First-principles data

Formula  Case  Functional  Remark  Indium-115 quadrupolar coupling C_Q [MHz]
reduced-density amorphous InGaZnO$_4$ (ρ = 5.53 g cm⁻³)  In atom (bonded to 6 O; 3.80 Å from the defect) at an O vacancy holding one H (charge -1; as H on metal; the missing O was bonded to 3 In and 1 Ga; nearest metals Ga at 1.9 Å, In at 2.6 Å, In at 2.7 Å, In at 3.1 Å and Ga at 3.2 Å)  HSE06 on r²SCAN geometries  such values missed their lab check, which had only other elements; a learned potential made the glass; metals trap two of the electrons, and in HSE06 such forms are almost never as stable as charge +1; includes a lasting rearrangement of the glass  194
amorphous In-Ga-Zn-O (In:Ga:Zn = 2:1:1)  In atom (bonded to 5 O; to 6 O without the defect; 2.55 Å from the defect) at interstitial H (charge -1; as a hydroxyl; nearest metals In at 2.6 Å, In at 2.6 Å, Ga at 2.6 Å, In at 3.0 Å and In at 3.1 Å)  LAK on r²SCAN geometries  such values missed their lab check, which had only other elements; a learned potential made the glass; it may ionize in a larger cell; metals trap two of the electrons, and in HSE06 such forms are almost never as stable as charge +1; includes a lasting rearrangement of the glass  -195